DFT results

When TiSi2O6 (space group C2) (-2% uniaxial strain along [010]) is calculated with DFT-r2SCAN, the calculated band gap is 4.76 eV.